Calculated properties

When BaBiAs2 (space group C2/m) is calculated with r2SCAN+rVV10, the quadrupole coupling size (Bi) is 412 MHz, the highest NQR line (Bi) is 66.8 MHz, the field gradient Vzz (As) is -27.8 ×10²¹ V/m², the field gradient's asymmetry (As) is 0.43, the quadrupole coupling size (As) is 209 MHz and the highest NQR line (As) is 108 MHz.
We ran r2SCAN+rVV10 on Ra2Ca2Bi2S (space group I4/mmm) and found that its quadrupole coupling size (S) is 1.95 MHz and its highest NQR line (S) is 0.975 MHz.
We ran r2SCAN meta-GGA on CaRuB4 (space group Cmmm) and found that its quadrupole coupling size (Ru) is 34.4 MHz and its highest NQR line (Ru) is 9.68 MHz.
We ran r2SCAN+rVV10 on CsRbRu2S4 (space group Cm) and found that its quadrupole coupling size (Rb) is 9.01 MHz, its highest NQR line (Rb) is 4.53 MHz, its field gradient Vzz (Ru) is -14.0 ×10²¹ V/m², its field gradient's asymmetry (Ru) is 0.02, its quadrupole coupling size (Ru) is 156 MHz and its highest NQR line (Ru) is 46.8 MHz.
We ran r2SCAN meta-GGA on Ca2MgZn4Ge3 (space group P-4m2) and found that its quadrupole coupling size (Mg) is 8.00 MHz and its highest NQR line (Mg) is 2.40 MHz.
We ran r2SCAN meta-GGA on NbMnGaC (space group P-3m1) and found that its quadrupole coupling size (Mn) is 7.72 MHz, its highest NQR line (Mn) is 2.31 MHz, its field gradient Vzz (Ga) is -11.8 ×10²¹ V/m², its field gradient's asymmetry (Ga) is 0.00, its quadrupole coupling size (Ga) is 48.8 MHz and its highest NQR line (Ga) is 24.4 MHz.
We ran r2SCAN meta-GGA on Ti3NbIn (space group Cmcm) and found that its quadrupole coupling size (In) is 176 MHz and its highest NQR line (In) is 29.4 MHz.
We ran r2SCAN+rVV10 on TaIBr3 (space group Immm) and found that its quadrupole coupling size (I) is 713 MHz and its highest NQR line (I) is 208 MHz.
When RbH2Cl (space group Pmmn) is calculated with r2SCAN+rVV10, the quadrupole coupling size (H) is 0.219 MHz, the highest NQR line (H) is 0.165 MHz, the field gradient Vzz (Cl) is 0.087 ×10²¹ V/m², the field gradient's asymmetry (Cl) is 0.60, the quadrupole coupling size (Cl) is 0.171 MHz and the highest NQR line (Cl) is 0.091 MHz.
We ran r2SCAN meta-GGA on FeNi2CuN (space group P4/mmm) and found that its quadrupole coupling size (N) is 0.398 MHz and its highest NQR line (N) is 0.299 MHz.
When BiCuHfS4 (space group Imma) is calculated with r2SCAN meta-GGA, the quadrupole coupling size (Cu) is 6.31 MHz, the highest NQR line (Cu) is 3.22 MHz, the field gradient Vzz (Hf) is -9.51 ×10²¹ V/m², the field gradient's asymmetry (Hf) is 0.26, the quadrupole coupling size (Hf) is 775 MHz and the highest NQR line (Hf) is 165 MHz.
We ran r2SCAN+rVV10 on K2SrPbCl6 (space group P21/c) and found that its quadrupole coupling size (Sr) is 5.67 MHz, its highest NQR line (Sr) is 0.908 MHz, its field gradient Vzz (Pb) is -2.85 ×10²¹ V/m² and its field gradient's asymmetry (Pb) is 0.87.